DFT results

- amorphous Co81Y19: r2SCAN (remark: a learned potential made the glass) density 7.458 g/cm³, mean bond length 2.708 Å, formation energy 0.0144 eV/atom
- a-Si0.87Ba0.13O0.66N0.807: r²SCAN with HSE06's shift (remark: a learned potential made the glass) computed Tauc gap 4.61 eV, refractive index at 633 nm 1.829
- amorphous Hf56Al44 oxide: r²SCAN with HSE06's shift (remark: a learned potential made the glass) computed Tauc gap 5.68 eV, refractive index at 633 nm 1.956
- Ni40Fe29B16Zr15 amorphous alloy: r2SCAN (remark: a learned potential made the glass) density 7.696 g/cm³, mean coordination 11.9, mean bond length 2.545 Å, formation energy -0.144 eV/atom